{"compound": "NiCrVO5", "space_group": "No. 15", "method": "r2SCAN", "enthalpy of formation [eV per atom]": -2.2}
{"compound": "V2RuAg", "space_group": "No. 123", "method": "r2SCAN", "enthalpy of formation [eV per atom]": -0.1}
{"compound": "Al2SnO5", "space_group": "P21/c", "method": "r2SCAN+rVV10", "enthalpy of formation [eV per atom]": -2.8}
{"compound": "InSi6", "space_group": "No. 164", "method": "r2SCAN", "enthalpy of formation [eV per atom]": 0.0}
{"compound": "NiPdF4", "space_group": "No. 14", "method": "r2SCAN", "enthalpy of formation [eV per atom]": -1.8}
{"compound": "CaLaGaP", "space_group": "Cmcm", "method": "SCAN", "enthalpy of formation [eV per atom]": -1.1}
{"compound": "MgSb3", "space_group": "No. 204", "system": "spin-restricted", "method": "r2SCAN+rVV10", "enthalpy of formation [eV per atom]": -0.1}
{"compound": "perovskite lanthanum vanadium trioxide", "space_group": "No. 62", "method": "r2SCAN+U", "enthalpy of formation [eV per atom]": -3.3}
{"compound": "Cr3Si4O12", "space_group": "No. 2", "method": "r2SCAN+U+rVV10", "enthalpy of formation [eV per atom]": -2.7}
{"compound": "CuHfSnO5", "space_group": "No. 4", "method": "r2SCAN+rVV10", "enthalpy of formation [eV per atom]": -2.3}
{"compound": "kamiokite (Fe2Mo3O8)", "method": "r2SCAN+U", "enthalpy of formation [eV per atom]": -1.8}
{"compound": "Cs2Ni3Te4", "space_group": "No. 72", "method": "r2SCAN+rVV10", "enthalpy of formation [eV per atom]": -0.5}
{"compound": "D03 trimanganese silicide", "system": "spin-restricted", "method": "r2SCAN", "enthalpy of formation [eV per atom]": 0.1, "experiment": "Mn3Si (Fm-3m): formation enthalpy -103 kJ/mol (298 K)"}
{"compound": "Si2S5", "space_group": "No. 13", "method": "r2SCAN+rVV10", "enthalpy of formation [eV per atom]": -0.6}
{"compound": "Pd2Ir2S5", "space_group": "No. 33", "method": "r2SCAN+rVV10", "enthalpy of formation [eV per atom]": -0.3}
{"compound": "B5C2", "space_group": "No. 62", "method": "r2SCAN", "enthalpy of formation [eV per atom]": 0.0}
{"compound": "NiScAlS4", "space_group": "No. 11", "method": "r2SCAN+rVV10", "enthalpy of formation [eV per atom]": -1.3}
{"compound": "V2OI2", "space_group": "No. 139", "method": "r2SCAN+rVV10", "enthalpy of formation [eV per atom]": -1.3}
{"compound": "AlWO5", "space_group": "No. 14", "method": "r2SCAN+rVV10", "enthalpy of formation [eV per atom]": -2.5}
{"compound": "LaMoN3", "space_group": "No. 8", "method": "r2SCAN", "enthalpy of formation [eV per atom]": -1.1}
{"compound": "CaLaO2", "space_group": "No. 164", "method": "r2SCAN", "enthalpy of formation [eV per atom]": -3.0}
{"compound": "Ba2La4Nb2O13", "space_group": "P-1", "method": "r2SCAN", "enthalpy of formation [eV per atom]": -3.4}
{"compound": "Ca2Si3S", "space_group": "No. 166", "method": "r2SCAN", "enthalpy of formation [eV per atom]": -1.0}
{"compound": "Li8LuScTi4Te13", "space_group": "No. 156", "method": "r2SCAN", "enthalpy of formation [eV per atom]": -1.1}